Simulation summary

Q: What does r²SCAN give for the (11-20) surface of KRhSe2 (R-3m) (3.9 Å film)?
A: The calculated E_gap is 0.00 eV.

Task: estimate the WC result for orthorhombic MoCo2 (Cmcm).
Answer: calculated E_gap 0.00 eV

Q: What does HSE06 give for tetragonal AgIn2AsTe2 (I-4m2)?
A: The calculated E_gap is 0.49 eV.

Task: estimate the r²SCAN result for the (010) facet of monoclinic CsAsH2 (Cm) (8.9 Å film).
Answer: calculated E_gap 2.13 eV

Task: estimate the HISS result for the (100) facet of monoclinic CuSn2GaO4 (C2/m) (11.3 Å film).
Answer: calculated E_gap 2.33 eV

Task: estimate the vdW-DF-C09 result for the (100) facet of tetragonal Sc4GeS3 (I4/mmm) (13.1 Å film).
Answer: calculated E_gap 0.00 eV

Q: What does optPBE-vdW give for the (001) surface of Ti5Ir6Zn (Immm) (12.3 Å film)?
A: The calculated E_gap is 0.00 eV.

Task: estimate the r²SCAN result for the (100) facet of tetragonal Rb4IrO4 (I4/m) (8.2 Å film) (remark: not the ground state).
Answer: calculated E_gap 0.47 eV